Simulation summary

## CuIr₂Zr (P4/mmm, #123)
PET-OMat-S (machine-learned potential) results
shear modulus (Hill average): 96.95 GPa
Young's modulus (Hill average): 252.3 GPa
elastic constant C11: 301.9 GPa
elastic constant C12: 151.7 GPa
elastic constant C13: 171.1 GPa
elastic constant C33: 314.0 GPa

## MnWP2 (P63/mmc)
PET-OMat-S (machine-learned potential) results
shear modulus (Hill average): 112.3 GPa
Young's modulus (Hill average): 274.9 GPa
elastic constant C11: 241.7 GPa
elastic constant C12: 77.26 GPa
elastic constant C13: 137.4 GPa
elastic constant C33: 377.6 GPa

## CoVSe3 (P21/m)
MACE-MPA-0 (machine-learned potential) results
shear modulus (Hill average): 33.74 GPa
Young's modulus (Hill average): 84.06 GPa
highest zone-centre vibration of the computed cell: 267.4 cm⁻¹
Poisson's ratio (Hill average): 0.246
longitudinal speed of sound in a polycrystal: 3.982 km/s
transverse speed of sound in a polycrystal: 2.312 km/s

## MgCaSrBa (Pm, #6), 2:2 superlattice
MACE-MPA-0 (machine-learned potential) results
shear modulus (Hill average): 7.80 GPa
Young's modulus (Hill average): 20.01 GPa
Poisson's ratio (Hill average): 0.283
longitudinal speed of sound in a polycrystal: 3.094 km/s
transverse speed of sound in a polycrystal: 1.702 km/s
elastic Debye temperature: 159.2 K

## SnAlPd₂ (P2₁/c, #14), 2:2 superlattice
MACE-MPA-0 (machine-learned potential) results
shear modulus (Hill average): 35.86 GPa
Young's modulus (Hill average): 95.55 GPa
Poisson's ratio (Hill average): 0.332
longitudinal speed of sound in a polycrystal: 4.129 km/s
transverse speed of sound in a polycrystal: 2.069 km/s
elastic Debye temperature: 264.8 K

## Fe4Ti2SiGe (P4/mmm), 1 + 1 superlattice
PET-OMat-S+D3(BJ) (machine-learned potential) results
shear modulus (Hill average): 150.2 GPa
Young's modulus (Hill average): 371.5 GPa
Poisson's ratio (Hill average): 0.237
longitudinal speed of sound in a polycrystal: 7.546 km/s
transverse speed of sound in a polycrystal: 4.432 km/s
elastic Debye temperature: 649.9 K

## SnGeS₄ (P222₁, #17), 2:2 superlattice
PBEsol results
shear modulus (Hill average): 10.76 GPa
Young's modulus (Hill average): 26.76 GPa
Poisson's ratio (Hill average): 0.244
longitudinal speed of sound in a polycrystal: 3.021 km/s
transverse speed of sound in a polycrystal: 1.758 km/s
elastic Debye temperature: 197.5 K

## Hf₂TeSe (Pmc2₁, #26)
MACE-MPA-0 (machine-learned potential) results
remark: doubtful: it relaxed to a cell whose proportions differ from the given one's by over 8%
shear modulus (Hill average): 36.20 GPa
Young's modulus (Hill average): 96.02 GPa
highest zone-centre vibration of the computed cell: 166.5 cm⁻¹
Poisson's ratio (Hill average): 0.326
longitudinal speed of sound in a polycrystal: 3.634 km/s
transverse speed of sound in a polycrystal: 1.846 km/s

## MoCr5Al2 (P-4m2)
MACE-MPA-0 (machine-learned potential) results
shear modulus (Hill average): 103.2 GPa
Young's modulus (Hill average): 260.4 GPa
elastic constant C11: 347.8 GPa
elastic constant C12: 88.05 GPa
elastic constant C13: 94.81 GPa
elastic constant C33: 384.9 GPa

## SnInPt₂Ba₂Ge₄ (P4mm, #99), 1:1 superlattice
PET-MAD-S 1.6 (machine-learned potential) results
shear modulus (Hill average): 34.20 GPa
Young's modulus (Hill average): 89.05 GPa
Poisson's ratio (Hill average): 0.302
longitudinal speed of sound in a polycrystal: 3.791 km/s
transverse speed of sound in a polycrystal: 2.019 km/s
elastic Debye temperature: 234.3 K

## FeCrSiGe (P4/nmm, #129), 1:1 superlattice
MACE-MPA-0 (machine-learned potential) results
shear modulus (Hill average): 46.43 GPa
Young's modulus (Hill average): 125.2 GPa
Poisson's ratio (Hill average): 0.348
longitudinal speed of sound in a polycrystal: 5.246 km/s
transverse speed of sound in a polycrystal: 2.531 km/s
elastic Debye temperature: 370.5 K

## CoRhPt4 (Cmme), 2 + 2 superlattice
PET-OMat-S (machine-learned potential) results
shear modulus (Hill average): 85.56 GPa
Young's modulus (Hill average): 226.4 GPa
Poisson's ratio (Hill average): 0.323
longitudinal speed of sound in a polycrystal: 4.291 km/s
transverse speed of sound in a polycrystal: 2.194 km/s
elastic Debye temperature: 298.9 K

## TaNi2Al (Fm-3m)
EAM (force field) results
shear modulus (Hill average): 28.16 GPa
Young's modulus (Hill average): 78.70 GPa
elastic constant C11: 137.3 GPa
elastic constant C12: 123.5 GPa
elastic constant C44: 64.50 GPa
Poisson's ratio (Hill average): 0.398

## B2 MoW (Pm-3m), 1 + 1 superlattice
PET-OMAD-S (machine-learned potential) results
shear modulus (Hill average): 107.7 GPa
Young's modulus (Hill average): 286.2 GPa
Poisson's ratio (Hill average): 0.329
longitudinal speed of sound in a polycrystal: 5.310 km/s
transverse speed of sound in a polycrystal: 2.680 km/s
elastic Debye temperature: 358.8 K

## InBiSe2 (R-3m)
PET-OMAD-S+D3(BJ) (machine-learned potential) results
shear modulus (Hill average): 16.15 GPa
Young's modulus (Hill average): 43.83 GPa
elastic constant C11: 82.97 GPa
elastic constant C12: 37.05 GPa
elastic constant C13: 47.70 GPa
elastic constant C33: 48.75 GPa

## MnFeNi4GaSi (P4mm), 2 + 2 superlattice
MACE-MPA-0 (machine-learned potential) results
shear modulus (Hill average): 68.04 GPa
Young's modulus (Hill average): 179.7 GPa
Poisson's ratio (Hill average): 0.321
longitudinal speed of sound in a polycrystal: 5.720 km/s
transverse speed of sound in a polycrystal: 2.938 km/s
elastic Debye temperature: 431.8 K